DFT results

amorphous SiO2 with 4.1 OH per nm², reaction O-H* + Ru(EtCp)(dmpd) → O-Ru(EtCp)* + Hdmpd (Ru(EtCp)(dmpd) = (2,4-dimethylpentadienyl)(ethylcyclopentadienyl)ruthenium) at a full inhibitor layer of acetic acid (bound by AcOH + OH* → C2H3O2* + H2O; 3.4 per nm²), 1.45 nm² cell, gas at 10 Pa
functional: transition-state theory on HSE06-D3(BJ)//r2SCAN+rVV10
remark: not checked against measurements; crowded by its periodic images; from a constrained structure, not a true saddle; one patch of a glass that a learned potential made; the slab has a lower form; with estimated vibrations
log10 of the net rate per site in s⁻¹ at 150 °C, ignoring competing reactions: -15.5
log10 of the net rate per site in s⁻¹ at 250 °C, ignoring competing reactions: -12.8
log10 of the net rate per site in s⁻¹ at 350 °C, ignoring competing reactions: -11.0

a-HfO$_{2}$ with an OH site density of 6.7 sites/nm², reaction Hf(NO3)4 → Hf(NO3)3* + NO3*, 1.19 nm² cell, gas at 10 Pa
functional: transition-state theory on ωB97M-V//r2SCAN+rVV10
remark: r2SCAN+rVV10 missed its lab check on sticking probabilities; a higher saddle may lie on the way; a lower, reacted state exists; one patch of a glass that a learned potential made; the product can fall back, so it assumes a further step that takes 1 s
log10 of the net rate per site in s⁻¹ at 150 °C, ignoring competing reactions: 3.9
log10 of the net rate per site in s⁻¹ at 250 °C, ignoring competing reactions: 3.5
log10 of the net rate per site in s⁻¹ at 350 °C, ignoring competing reactions: 3.1
log10 of the net rate per site in s⁻¹ at 450 °C, ignoring competing reactions: 2.7

a-Al$_{2}$O$_{3}$ with an OH site density of 7.2 sites/nm², reaction [C2H3O2]* + Mo(MeCp)(CO)2(NO) → [C2H3O2]Mo(MeCp)(CO)(NO)* + CO (Mo(MeCp)(CO)2(NO) = dicarbonyl(methylcyclopentadienyl)(nitrosyl)molybdenum) at a full inhibitor layer of acetic acid (bound by AcOH + OH* → C2H3O2* + H2O; 5.4 per nm²), 1.11 nm² cell, gas at 10 Pa
functional: transition-state theory on ωB97M-V//r2SCAN+rVV10
remark: not checked against measurements; from a constrained structure, not a true saddle; one patch of a glass that a learned potential made; the reference layer relaxed to a lower form; the slab has a lower form; with estimated vibrations
log10 of the net rate per site in s⁻¹ at 150 °C, ignoring competing reactions: -11.7
log10 of the net rate per site in s⁻¹ at 250 °C, ignoring competing reactions: -9.9
log10 of the net rate per site in s⁻¹ at 350 °C, ignoring competing reactions: -8.7

bare W(110), reaction [C3H7O]* + Mo(CO)6 → [C3H7O]Mo(CO)5* + CO at a full inhibitor layer of isopropanol (bound by iPrOH → C3H7O* + ½ H2; 4.0 per nm²), less one molecule per cell,, 1.48 nm² cell, gas at 10 Pa
functional: transition-state theory on rev-vdW-DF2//r2SCAN+rVV10
remark: not checked against measurements; from a constrained structure, not a true saddle; other bonds change too; the top may be a constrained point on the way into the layer; with estimated vibrations
log10 of the net rate per site in s⁻¹ at 150 °C, ignoring competing reactions: -8.4
log10 of the net rate per site in s⁻¹ at 250 °C, ignoring competing reactions: -7.2
log10 of the net rate per site in s⁻¹ at 350 °C, ignoring competing reactions: -6.4

clean Mo(110), reaction MoCl5 → MoCl4* + Cl* at a full inhibitor layer of pyrrole (bound by pyrrole → C4H4N* + ½ H2; 4.6 per nm²), less one molecule per cell,, 1.54 nm² cell, gas at 10 Pa
functional: transition-state theory on optB88-vdW//r2SCAN+rVV10
remark: not checked against measurements; other bonds change too; the inhibitors move aside, over an unknown barrier; the product can fall back, so it assumes a further step that takes 1 s; with estimated vibrations
log10 of the net rate per site in s⁻¹ at 250 °C, ignoring competing reactions: 1.0
log10 of the net rate per site in s⁻¹ at 400 °C, ignoring competing reactions: 0.8
log10 of the net rate per site in s⁻¹ at 550 °C, ignoring competing reactions: 0.6

clean Ru(0001), reaction Ru(EtCp)(dmpd) → C14H19Ru* + H* (by C-H scission; Ru(EtCp)(dmpd) = (2,4-dimethylpentadienyl)(ethylcyclopentadienyl)ruthenium) at a full inhibitor layer of trimethoxy(propyl)silane (bound by Si(nPr)(OMe)3 → SiC6H15O3* + ½ H2; 1.9 per nm²), 1.57 nm² cell, gas at 10 Pa
functional: transition-state theory on rev-vdW-DF2//r2SCAN+rVV10
remark: not checked against measurements; a product has no bond to the surface, and might desorb; an unconfirmed saddle; assumes that the H is carried off; with estimated vibrations
log10 of the net rate per site in s⁻¹ at 150 °C, ignoring competing reactions: -15.4
log10 of the net rate per site in s⁻¹ at 250 °C, ignoring competing reactions: -12.7
log10 of the net rate per site in s⁻¹ at 350 °C, ignoring competing reactions: -10.8

amorphous Si3N4 with 4.3 NH2 and 4.3 NH per nm², reaction NH2* + OctSH → C8H17S* + NH3 (OctSH = 1-octanethiol), 2.33 nm² cell, gas at 10 Pa
functional: transition-state theory on rev-vdW-DF2//r2SCAN+rVV10
remark: this method missed its lab check on sticking probabilities; its edge-sharing tetrahedra may be unusually reactive; one patch of a glass that a learned potential made; the slab has a lower form
log10 of the net rate per site in s⁻¹ at 150 °C, ignoring competing reactions: -5.8
log10 of the net rate per site in s⁻¹ at 250 °C, ignoring competing reactions: -5.3
log10 of the net rate per site in s⁻¹ at 350 °C, ignoring competing reactions: -5.0
log10 of the net rate per site in s⁻¹ at 450 °C, ignoring competing reactions: -4.8

clean Cu(111), reaction Ru(EtCp)2 → C14H17Ru* + H* (by C-H scission; Ru(EtCp)2 = bis(ethylcyclopentadienyl)ruthenium) at a full inhibitor layer of ethanol (bound by EtOH → C2H5O* + ½ H2; 4.7 per nm²), less one molecule per cell,, 1.48 nm² cell, gas at 10 Pa
functional: transition-state theory on optB88-vdW//r2SCAN+rVV10
remark: not checked against measurements; an unconfirmed saddle; assumes that the H is carried off; the inhibitors move aside, over an unknown barrier; with estimated vibrations
log10 of the net rate per site in s⁻¹ at 150 °C, ignoring competing reactions: -7.3
log10 of the net rate per site in s⁻¹ at 250 °C, ignoring competing reactions: -6.0
log10 of the net rate per site in s⁻¹ at 350 °C, ignoring competing reactions: -5.1

bare (100) face of TiN, reaction Ru(dmbd)(CO)3 → Ru(dmbd)(CO)2* + CO* (Ru(dmbd)(CO)3 = tricarbonyl(2,3-dimethylbutadiene)ruthenium) at a full inhibitor layer of butanethiol (bound by BuSH → C4H9S* + ½ H2; 5.6 per nm²), 1.78 nm² cell, gas at 10 Pa
functional: transition-state theory on rev-vdW-DF2//r2SCAN+rVV10
remark: not checked against measurements; from a constrained structure, not a true saddle; its electronic state is in doubt; the final products' energy is unknown; the inhibitors move aside, over an unknown barrier; the reference layer relaxed to a lower form; with estimated vibrations
log10 of the net rate per site in s⁻¹ at 150 °C, ignoring competing reactions: -75.2
log10 of the net rate per site in s⁻¹ at 250 °C, ignoring competing reactions: -61.4
log10 of the net rate per site in s⁻¹ at 350 °C, ignoring competing reactions: -52.0

model Ru native oxide: disordered RuO$_{2}$ overlayer on Ru(0001), 3.8 OH per nm², reaction aniline → NHPh* + H* (by N-H scission), 1.57 nm² cell, gas at 10 Pa
functional: transition-state theory on rev-vdW-DF2//r2SCAN+rVV10
remark: this method missed its lab check on sticking probabilities; its electronic state is in doubt; one patch of a glass that a learned potential made; the product can fall back, so it assumes a further step that takes 1 s; with estimated vibrations
log10 of the net rate per site in s⁻¹ at 150 °C, ignoring competing reactions: -8.5
log10 of the net rate per site in s⁻¹ at 250 °C, ignoring competing reactions: -7.4
log10 of the net rate per site in s⁻¹ at 350 °C, ignoring competing reactions: -8.3
log10 of the net rate per site in s⁻¹ at 450 °C, ignoring competing reactions: -8.9